NaSrBa2 in P4mm by OFR2 -> cell volume per atom 54.5 Å^3/atom
Al5Ru3 in I4mm by PET-OMAD-S (machine-learned potential) -> cell volume per atom 14.0 Å^3/atom
WGe2 in I4/mmm, -0.75% uniaxial strain along [100] by r2SCAN meta-GGA -> cell volume per atom 15.0 Å^3/atom
Pb2ZnBeAs4 in I-42m by PET-OMAD-S (machine-learned potential) -> cell volume per atom 24.6 Å^3/atom